Computed values

Compound; System; Method; Remark; Result
SiHN(CH3)2* dissociation into N(CH3)2* and SiH* on Mo(110); -; rev-vdW-DF2; this method missed its lab check; transition-state energy relative to the adsorbed reactant 0.41 eV
the reaction cyclo[CH(O)CH2CH2CHCHCH2CH2CH]* → cod* + O* on Rh(211); cod: 1,5-cyclooctadiene; rev-vdW-DF2; this method missed its lab check; transition-state energy relative to the adsorbed reactant 0.80 eV
dissociation step *CH2C → *CH2 + *C on the (111) facet of Ir; -; RPBE//rev-vdW-DF2; further bonds break past the saddle; transition-state energy relative to the adsorbed reactant 1.94 eV
CH3C(CH3)CH3* dissociation to CH3C(CH2)CH3* + H* at the (10-15) surface of ruthenium; -; rev-vdW-DF2; this method missed its lab check; transition-state energy relative to the adsorbed reactant 0.08 eV
cleavage of IrH(PF3)3* into IrH(PF3)2* and PF3* on IrSi(011) terminated by Si (axis convention b < a < c); -; optB88-vdW//rev-vdW-DF2; the same calculation in rev-vdW-DF2 missed its lab check; transition-state energy relative to the adsorbed reactant 0.91 eV
the reaction SiClF3* → SiClF2* + F* on Si/Ti-terminated C54-TiSi2(131) (axes a < b < c); -; optB88-vdW//rev-vdW-DF2; "the same calculation in rev-vdW-DF2 missed its lab check; DFT didn't follow the whole path"; "transition-state energy relative to the adsorbed reactant 0.25 eV; energy of the activated complex relative to the reactant in the gas phase -0.44 eV"
CH3C(CH3)NH(ads) → CH3C(CH3)N(ads) + H(ads) on Al-terminated Al3Ta(110); -; optB88-vdW//rev-vdW-DF2; "the same calculation in rev-vdW-DF2 missed its lab check; a structure isn't fully relaxed; the program warned about an electronic state"; "transition-state energy relative to the adsorbed reactant 1.14 eV; energy of the activated complex relative to the reactant in the gas phase -0.16 eV"
C6* chain cleavage to CCCC* and C2* over Al/Rh-terminated RhAl(110); chain-C6: a chain of bare carbon atoms; rev-vdW-DF2; this method missed its lab check; transition-state energy relative to the adsorbed reactant 1.77 eV